First-principles data

When a (0 1 0)-oriented surface of niobium vanadium carbide (Nb2VC2) (C2/m) is calculated with r²SCAN, the work function is 4.14 eV.
We ran r²SCAN on a (0 1 1)-oriented surface of Sr2CaSi2N2 (P21/m) and found that its work function is 2.36 eV.
We ran r²SCAN on a (0 1 2)-oriented surface of scandium chromium carbide (ScCrC2) (Pmmn) and found that its work function is 3.67 eV.
When a (1 0 3)-oriented surface of La3Ge2Cl (Immm) is calculated with r²SCAN, the work function is 3.23 eV.
We ran r²SCAN on a (1 0 0)-oriented surface of rock salt YAs and found that its work function is 3.93 eV.
We ran r²SCAN on a (10-11)-oriented surface of intermetallic Ti2VMo2 (R-3m) and found that its work function is 3.64 eV.
When the (031) surface of Gd3Pt (Pnma) is calculated with r²SCAN, the work function is 3.41 eV.
When the (001) surface of SrCu3As2 (C2/m) is calculated with r²SCAN, the work function is 2.48 eV.
We ran r²SCAN on a (2 0 1)-oriented surface of gamma-ZrH and found that its work function is 3.47 eV.
When the (105) surface of Pr4SnTe3 (I4/mmm) is calculated with r²SCAN, the work function is 3.08 eV.
When a (1 1 1)-oriented surface of intermetallic Ag2TiIn (Fm-3m) is calculated with r²SCAN, the work function is 4.53 eV.
We ran r²SCAN on the (114) surface of Pt4Cu3Ge (I4/mmm) and found that its work function is 5.17 eV.